Computed values

a (001)-oriented Sc3SiSb surface (P4/nmm) was studied in the study of adsorption in HSE06 (starting from r2SCAN's structures), where its O adsorption energy (HSE06) equals -0.11 eV.
a (001)-oriented AlCd2Pd2 surface (I4/mmm) was studied in the study of adsorption in HSE06 (starting from r2SCAN's structures), where its O adsorption energy (HSE06) equals 1.11 eV.
a (001)-oriented Ag6HfY surface (P4mm) was studied in the study of adsorption in HSE06 (starting from r2SCAN's structures), where its O adsorption energy (HSE06) equals 2.54 eV.
a (100)-oriented ordered In0.75Al0.25P surface (P-43m) was studied in the study of adsorption in HSE06 (starting from r2SCAN's structures), where its O adsorption energy (HSE06) equals 0.24 eV, its S adsorption energy (HSE06) equals 0.22 eV and its ΔΔE_ads(O − S) from HSE06 hybrid DFT equals 0.02 eV.